Simulation summary

With HSE12s, we obtain for As5 Ga4 In2 P1 (P3m1) a theoretical maximum bandgap in the neighbourhood of the Fermi energy of 0.918 eV and a theoretical HOMO-LUMO energy gap ΔEHL of 0.918 eV.

With HSE06, we obtain for Zn7S4Se3 (R3) a theoretical maximum bandgap in the neighbourhood of the Fermi energy of 2.827 eV and a theoretical HOMO-LUMO energy gap ΔEHL of 2.827 eV.

With PBE0@PBE, we obtain for a sheet of Ga1 Se1 a theoretical maximum bandgap in the neighbourhood of the Fermi energy of 3.506 eV and a theoretical HOMO-LUMO energy gap ΔEHL of 3.506 eV.

With HSE12s, we obtain for Br2 H1 K1 (I4/mcm) a theoretical maximum bandgap in the neighbourhood of the Fermi energy of 5.629 eV and a theoretical HOMO-LUMO energy gap ΔEHL of 5.629 eV.

Calculations on Mg3 S2 Te4 Zn3 (P1) with HSE06 yield a theoretical maximum bandgap in the neighbourhood of the Fermi energy of 2.209 eV and a theoretical HOMO-LUMO energy gap ΔEHL of 2.209 eV.

Calculations on tellurium on the astatine site (site 1 of 4) in At3 Cd1 (C2) (1/24 substitution) with r2SCAN+rVV10 yield a theoretical maximum bandgap in the neighbourhood of the Fermi energy of 0.898 eV and a theoretical HOMO-LUMO energy gap ΔEHL of 0.666 eV.

Calculations on a neutral silver interstitial in Ag1 Au1 Cl6 Fr2 (I4/mmm) (30-atom supercell) with HSE06 (remark: doubtful: the moment doesn't fit the electron count, so bands are partly filled on this k-mesh) yield a theoretical maximum bandgap in the neighbourhood of the Fermi energy of 1.707 eV, a theoretical HOMO-LUMO energy gap ΔEHL of 0.000 eV, a total magnetization of the cell of 0.591 μB and a largest local magnetic moment (spin contribution) of 0.167 μB.

With DD-PBE0, we obtain for As1 S2 (P2_1) a theoretical maximum bandgap in the neighbourhood of the Fermi energy of 2.067 eV and a theoretical HOMO-LUMO energy gap ΔEHL of 2.067 eV.